DFT results

SiC [Cmc2$_{1}$] by r2SCAN → electron band mass 0.66 m0 [observed: SiC (phase not stated): electron mass = 0.6 m_e]